PET-OMAD-S (machine-learned potential) predicts that HfPdAgCd in F-43m has a volume of 17.5 Å³/atom.
PET-OMat-S (machine-learned potential) gives H1 Li1 Pd1 in P4/mmm a volume of 10.3 Å³/atom.
PBEsol predicts that Al1 Au2 Cu1 in P4/mmm has a volume of 14.9 Å³/atom.
r2SCAN gives Ac4N2O3 in C2/m a volume of 21.7 Å³/atom.
PBEsol predicts that C1 O1 Sn4 in P2/m has a volume of 19.2 Å³/atom.
PBEsol predicts that As3 Bi1 Ru2 in Pm has a volume of 18.3 Å³/atom.
r2SCAN0 gives RbNa2H3 in Immm (+1.5% uniaxial strain along [001]) a volume of 18.3 Å³/atom.
PBEsol gives Ca1 Ni1 O2 in Cmcm a volume of 11.9 Å³/atom.
PBEsol gives BaB2SiS6 in P1 a volume of 18.6 Å³/atom.
Tersoff (force field) gives ordered Si₀.₅Ge₀.₅ in P3m1 (ε_biax = +4.5% in the (0001) plane) a volume of 22.8 Å³/atom.
r2SCAN gives Ge3 Si1 V1 W1 in Amm2 a volume of 14.4 Å³/atom.
HISS gives Ag1 Pd1 Sr2 in P4/mmm a volume of 28.8 Å³/atom.
rev-vdW-DF2 gives Ge1 K2 Mg1 Se4 in I-42m a volume of 26.7 Å³/atom.
PBEsol gives Al1 B2 Ga1 P4 in Amm2 (ε_biax = -3% in the (001) plane) a volume of 14.9 Å³/atom.
LDA gives Co1 Si1 Ta4 in I422 a volume of 15.2 Å³/atom.
vdW-DF-cx gives CsCu2Cl2I in P21/m a volume of 27.4 Å³/atom.